Computed values

Formula & Symmetry & System & Functional & Remark & Near-Fermi-level density of states (DOS, window half-width ≈ 0.2 eV) [states/eV per atom] \\
\hline
Au3 Ba1 Bi3 (0001) surface & P6$_{3}$/m, no. 176 & 4.8 Å film & HSE06 & doubtful & 0.434 \\
SrAgZn2In & Imm2 & (100) surface, 8.7 Å film & r2SCAN+SOC & - & 0.536 \\